Computed values

* triclinic K<sub>3</sub>AgMg<sub>4</sub>(PO<sub>4</sub>)<sub>4</sub>·4H<sub>2</sub>O [P1]: r²SCAN formation energy -2.14 eV per atom
* tetragonal Cd<sub>3</sub>TeI<sub>4</sub> [I-4m2]: r²SCAN+rVV10 formation energy -0.63 eV per atom
* tetragonal Cu<sub>3</sub>Fe<sub>3</sub>Ga<sub>2</sub>Se<sub>8</sub> [P-4]: r²SCAN formation energy -0.44 eV per atom
* tetragonal SiB<sub>39</sub>P<sub>40</sub> [P-4]: r²SCAN+rVV10 formation energy -0.46 eV per atom
* rhombohedral CrVO<sub>3</sub> [R-3]: HSE06 formation energy -2.56 eV per atom
* NaHg2InTe4 [I-42m]: r²SCAN+rVV10 formation energy -0.42 eV per atom
* monoclinic NbO(AsO<sub>4</sub>) [P2<sub>1</sub>/c]: r²SCAN formation energy -2.11 eV per atom
* trigonal Li<sub>15</sub>Hf<sub>8</sub>N<sub>16</sub> [P3m1]: r²SCAN formation energy -1.33 eV per atom
* monoclinic MgAl<sub>2</sub>TeSe<sub>3</sub> [Cm]: r²SCAN+rVV10 formation energy -1.01 eV per atom
* KIr2As2 [I4/mmm]: r²SCAN formation energy -0.55 eV per atom
* tetragonal ZrTaN [P4/nmm]: r²SCAN formation energy -1.30 eV per atom
* orthorhombic LiRh<sub>6</sub>In<sub>5</sub> [Immm]: r²SCAN formation energy -0.51 eV per atom
* orthorhombic Ba<sub>16</sub>Ag<sub>15</sub>Sb<sub>15</sub>PH [Amm2]: r²SCANh formation energy -0.97 eV per atom
* RhCuZn2Sb2 [I-42d]: r²SCAN+rVV10 formation energy -0.21 eV per atom
* SnO2 [P321]: r²SCAN formation energy -1.81 eV per atom; vs experiment: SnO2 (tetragonal, P42/mnm): formation enthalpy -1.995 eV/atom (298.15 K)
* tetragonal IrPt<sub>2</sub>Al<sub>2</sub> [I4/mmm]: r²SCAN formation energy -0.93 eV per atom
* orthorhombic FeIn<sub>2</sub>CrO<sub>6</sub> [Ibca]: HSE06 formation energy -1.79 eV per atom
* monoclinic Cs<sub>2</sub>LuYSi<sub>2</sub>S<sub>8</sub> [P2<sub>1</sub>]: r²SCAN formation energy -1.65 eV per atom
* orthorhombic YScOSe<sub>2</sub> [Pnma]: r²SCAN formation energy -2.71 eV per atom
* rhombohedral Cu<sub>3</sub>Au<sub>4</sub>Al<sub>7</sub>O<sub>14</sub> [R-3m]: r²SCAN formation energy -2.17 eV per atom
* trigonal Sr<sub>2</sub>MgCl<sub>6</sub> [P-3]: r²SCAN+rVV10 formation energy -2.66 eV per atom
* BaCHF2 [P-3]: r²SCAN+rVV10 formation energy -2.57 eV per atom
* orthorhombic Ti<sub>2</sub>GeSi<sub>3</sub> [Amm2]: r²SCAN formation energy -0.50 eV per atom
* monoclinic Ba<sub>16</sub>Y<sub>7</sub>AuMo<sub>8</sub>O<sub>48</sub> [C2/m]: r²SCAN+U formation energy -2.98 eV per atom